- bis(N,N'-diisopropylacetamidinato)iron adsorbed on bare Cu(111), coverage 0.67 per nm², intact: rev-vdW-DF2 (remark: partly dissociated, with a bond stretched by over 18%) shortest bond from adsorbate Fe to surface Cu 2.54 Å